formula	symmetry	case	functional	remark	result
IrPt2	No. 139	-	r2SCAN	-	in-plane ρ0 × λ (⊥ c) 3.873 10⁻¹⁶ Ω m²; bulk resistivity × MFP, c direction 4.095 10⁻¹⁶ Ω m²
FeSc3N	No. 221	-	PET-OMat-S (machine-learned potential)	-	cell volume per atom 17 Å3/atom
YGaAl2N4	No. 25	[010] axis strained uniaxially by +1.2%	HSE06	-	cell volume per atom 12 Å3/atom
BaMgIn3	No. 119	-	PET-OMAD-S (machine-learned potential)	-	ΔEf -0.4 eV/atom
BaRhIrSn2	No. 119	-	PET-OMat-S (machine-learned potential)	-	modulus of rigidity (Hill average) 28.27 GPa; VRH Young's modulus 72.95 GPa; C11 106.8 GPa; C12 39.08 GPa; C13 43.63 GPa; C33 66.84 GPa
ClF	No. 14	-	LDA	doubtful: it relaxed to a cell whose proportions differ from the given one's by over 8%; without LO-TO splitting	highest phonon wavenumber at q = 0 (without LO–TO splitting) 644 cm^-1
Cu2Al	No. 164	-	r2SCAN	-	electronic density of states near the Fermi level (within about 0.2 eV) 0.212 states/eV per atom
Ca2FeCo3Si2P2	No. 5	-	r2SCAN	-	density 5.017 g/cc; mean distance to the closest neighbouring atom 2.362 Å; unit-cell parameter a 5.395 Å; lattice parameter b 9.797 Å; cell length c 5.397 Å; lattice parameter β (conventional cell) 90.03 °